compound & space group & system & method & atomic volume [A^3/atom] \\
\hline
SnPb3C2Ge2 & P3m1, #156 & - & PBE & 23.6 \\
SnGe3TeSe3 & Pm, #6 & (001)-plane biaxial strain: +2.4% & LDA & 24.8 \\